gaseous Zn(NEt2)2, name: bis(diethylamido)zinc by PBE0-D3(BJ)//ωB97X-D3(BJ) (remark: not checked against measurements) => IP_vert 7.04 eV, adiabatic ionization energy (AIE) 6.85 eV
gaseous MgCl(OtBu), name: (tert-butoxo)chloromagnesium by ωB97M-V//ωB97X-D3(BJ) (remark: not checked against measurements) => IP_vert 9.53 eV, adiabatic ionization energy (AIE) 8.99 eV, vertical electron affinity EA_v 0.15 eV, AEA 0.65 eV, vertical electron detachment energy of the anion 1.49 eV
gaseous In(allyl)2, name: bis(allyl)indium by r2SCAN-D4//ωB97X-D3(BJ) (remark: not checked against measurements) => IP_vert 6.54 eV, adiabatic ionization energy (AIE) 6.14 eV, vertical electron affinity EA_v 1.36 eV, AEA 1.82 eV, vertical electron detachment energy of the anion 1.91 eV
gaseous c-C5H10, name: cyclopentane by B2GP-PLYP-D3(BJ)//ωB97X-D3(BJ) => IP_vert 11.19 eV, adiabatic ionization energy (AIE) 10.09 eV
gaseous TeOCl2, name: dichlorooxotellurium by r2SCAN-D4//ωB97X-D3(BJ) (remark: not checked against measurements) => IP_vert 10.51 eV, adiabatic ionization energy (AIE) 10.24 eV, vertical electron affinity EA_v 0.95 eV, vertical electron detachment energy of the anion 3.90 eV
gaseous AlCl3(C2H4), name: trichloro(ethylene)aluminium by r2SCAN-D4//ωB97X-D3(BJ) (remark: not checked against measurements) => IP_vert 10.46 eV, vertical electron affinity EA_v 0.22 eV, AEA 2.02 eV, vertical electron detachment energy of the anion 3.19 eV
gaseous SiCl2(NHMe2), name: dichloro(dimethylamine)silicon by CCSD(T)//ωB97X-D3(BJ) (remark: not checked against measurements) => IP_vert 8.35 eV, adiabatic ionization energy (AIE) 7.48 eV, adiabatic EA with the anion optimized to a complex of weakly interacting fragments 0.37 eV, E(neutral) − E(anion) at the optimised anion geometry (weakly bound fragments) 2.60 eV
gaseous BMe2(NH2), name: aminodimethylborane by B2GP-PLYP-D3(BJ)//ωB97X-D3(BJ) => IP_vert 10.49 eV
gaseous GaMe, name: methylgallium by PBE0-D3(BJ)//ωB97X-D3(BJ) => IP_vert 7.83 eV
gaseous Ir(EtCp)(cod), name: (1,5-cyclooctadiene)(ethylcyclopentadienyl)iridium by r2SCAN-D4//ωB97X-D3(BJ) (remark: not checked against measurements) => IP_vert 6.84 eV, adiabatic ionization energy (AIE) 6.47 eV
gaseous CoCp(CO)(N2), name: carbonyl(cyclopentadienyl)(dinitrogen)cobalt by r2SCAN-D4//ωB97X-D3(BJ) (remark: the double hybrid and the other functionals disagree; a ground state's spin is unsure) => IP_vert 7.14 eV
gaseous SiCpCl, name: chloro(cyclopentadienyl)silicon by ωB97M-V//ωB97X-D3(BJ) (remark: not checked against measurements) => IP_vert 9.03 eV, adiabatic ionization energy (AIE) 8.10 eV, AEA (anion rearranges) 0.40 eV, VDE of the anion after isomerisation 1.18 eV
gaseous TaFCl2, name: dichlorofluorotantalum by PBE0-D3(BJ)//ωB97X-D3(BJ) (remark: not checked against measurements; a ground state's spin is unsure) => IP_vert 7.83 eV, adiabatic ionization energy (AIE) 7.70 eV, vertical electron affinity EA_v 1.00 eV, AEA 1.13 eV
gaseous Co(PF3)3, name: tris(trifluorophosphine)cobalt by PBE0-D3(BJ)//ωB97X-D3(BJ) (remark: not checked against measurements) => IP_vert 8.23 eV, adiabatic ionization energy (AIE) 7.17 eV
gaseous PbF3, name: lead trifluoride by B2GP-PLYP-D3(BJ)//ωB97X-D3(BJ) (remark: not checked against measurements) => IP_vert 11.76 eV, adiabatic ionization energy (AIE) 10.92 eV, vertical electron affinity EA_v 4.58 eV, AEA 5.14 eV, vertical electron detachment energy of the anion 5.51 eV
gaseous GaMe2(OAc), name: (acetato)dimethylgallium by B2GP-PLYP-D3(BJ)//ωB97X-D3(BJ) (remark: not checked against measurements) => IP_vert 9.89 eV, adiabatic ionization energy (AIE) 8.92 eV
gaseous AlMe2(OH2), name: aquadimethylaluminium by CCSD(T)//ωB97X-D3(BJ) (remark: not checked against measurements) => IP_vert 6.09 eV, adiabatic ionization energy (AIE) 4.97 eV, adiabatic EA with the anion optimized to a complex of weakly interacting fragments 0.86 eV, E(neutral) − E(anion) at the optimised anion geometry (weakly bound fragments) 1.62 eV
gaseous TiMeF2, name: difluoro(methyl)titanium by B2GP-PLYP-D3(BJ)//ωB97X-D3(BJ) (remark: not checked against measurements) => IP_vert 8.78 eV, adiabatic ionization energy (AIE) 8.36 eV, vertical electron affinity EA_v 0.61 eV
gaseous SeHEt, name: ethylhydridoselenium by B2GP-PLYP-D3(BJ)//ωB97X-D3(BJ) => IP_vert 8.78 eV
gaseous WI5, name: tungsten pentaiodide by ωB97M-V//ωB97X-D3(BJ) (remark: not checked against measurements; unsure, as CCSD(T) disagrees) => IP_vert 8.11 eV
gaseous GeF3(OH), name: trifluoro(hydroxy)germane by ωB97M-V//ωB97X-D3(BJ) (remark: not checked against measurements) => IP_vert 13.60 eV, adiabatic ionization energy (AIE) 12.55 eV, AEA 1.12 eV, vertical electron detachment energy of the anion 3.39 eV
gaseous Ge(allyl)Me3, name: (allyl)trimethylgermane by ωB97M-V//ωB97X-D3(BJ) (remark: not checked against measurements) => IP_vert 8.72 eV, adiabatic ionization energy (AIE) 7.95 eV
gaseous AsFBr, name: bromofluoroarsenic by CCSD(T)//ωB97X-D3(BJ) (remark: not checked against measurements) => IP_vert 8.75 eV, adiabatic ionization energy (AIE) 8.64 eV, vertical electron affinity EA_v 1.36 eV
gaseous GaF2Br, name: bromodifluorogallium by CCSD(T)//ωB97X-D3(BJ) => IP_vert 11.93 eV